DFT results

* MgBi2F8 in C2/m, no. 12: r2SCAN+D3(BJ) mean Bi–neighbor distance (4 nearest neighbors) 2.256 Å